Computed values

- gas-phase ion-pair formation e⁻ + SiMe3(NCO) → SiMe3⁺ + NCO⁻ + e⁻: r2SCAN-D4//ωB97X-D3(BJ) (remark: not checked against measurements) thermochemical threshold energy at 0 K 8.09 eV
- hexagonal ZrCl3 (P63/mcm, No. 193): r2SCAN+rVV10//rev-vdW-DF2 (remark: not checked against measurements; has imaginary modes; open d shells are described poorly without a U) harmonic free energy of formation at 200 °C (from solid Zr and Cl2 gas at 1 bar) -1.813 eV/atom, harmonic free energy of formation at 300 °C (from solid Zr and Cl2 gas at 1 bar) -1.756 eV/atom, harmonic free energy of formation at 400 °C (from solid Zr and Cl2 gas at 1 bar) -1.699 eV/atom
- adsorbate-free Si(001)-(2×1), reaction SiH3CH3(g) → SiH2CH3* + H* (dissociative adsorption; SiH2CH3 goes to the C atom and H to the Si atom) at the two atoms of one dimer (bare Si and bare C), surface supercell of 2.36 nm²: transition-state theory on HSE06-D3(BJ)//r2SCAN+rVV10 (remark: r2SCAN+rVV10 missed its lab check on barriers) log10 of the rate of crossing the barrier in s⁻¹ (from the gas at 1 Torr, per free site, 600 °C) 4.2, log10 of the rate of crossing the barrier in s⁻¹ (from the gas at 1 Torr, per free site, 800 °C) 3.8, log10 of the rate of crossing the barrier in s⁻¹ (from the gas at 1 Torr, per free site, 1000 °C) 3.6, log10 of the rate constant of crossing the barrier in s⁻¹ (from the adsorbed state, 400 °C) 11.5, log10 of the rate constant of crossing the barrier in s⁻¹ (from the adsorbed state, 600 °C) 11.5, log10 of the rate constant of crossing the barrier in s⁻¹ (from the adsorbed state, 800 °C) 11.6
- PtAl (P213), off-center N on Pt's site: RPBE (remark: not checked against measurements; a host atom left its site as it relaxed) formation energy relative to that of N's most stable site (extreme Pt-rich limit, where a native defect costs no energy) 0.76 eV, formation energy relative to that of N's most stable site (extreme Al-rich limit, where a native defect costs no energy) 0.00 eV, formation energy relative to that of N's most stable site (chemical potentials midway between their two extremes) 0.00 eV